Calculated properties

formula & case & functional & remark & result \\
\hline
isolated neutral Hf–Hg atom pair & lowest-energy electronic solution found, vs. two non-interacting atoms & scalar-relativistic ωB97M-V & not checked against measurements; lacks spin-orbit coupling, which matters here & E$_{int}$ at R = 1.8 Å 11.78 eV; E$_{int}$ at R = 2 Å 5.266 eV; E$_{int}$ at R = 2.2 Å 2.169 eV; E$_{int}$ at R = 2.4 Å 0.734 eV; E$_{int}$ at R = 2.6 Å 0.111 eV; E$_{int}$ at R = 2.8 Å -0.126 eV \\
isolated neutral Lu–Re atom pair & lowest-energy electronic solution found, vs. two non-interacting atoms & scalar-relativistic PBE0 & not checked against measurements & E$_{int}$ at R = 0.4 Å 10119.3 eV; E$_{int}$ at R = 0.45 Å 7052.7 eV; E$_{int}$ at R = 0.5 Å 4960.7 eV; E$_{int}$ at R = 0.6 Å 2519.8 eV; E$_{int}$ at R = 0.7 Å 1346.9 eV; E$_{int}$ at R = 0.8 Å 756.6 eV \\
isolated neutral Re–Os atom pair & lowest-energy electronic solution found, vs. two non-interacting atoms & scalar-relativistic r2SCAN & not checked against measurements; lacks spin-orbit coupling, which matters here & E$_{int}$ at R = 1.8 Å -1.540 eV; E$_{int}$ at R = 2 Å -3.651 eV \\